Calculated properties

HCO/Ir(111) with 1.2 EtCp nm⁻² preadsorbed, 1.61 nm² cell by optB88-vdW//rev-vdW-DF2 (remark: the same calculation in rev-vdW-DF2 missed its lab check on clean surfaces) -> energy of formation from CH4(g), H2O(g) and H2(g) 1.16 eV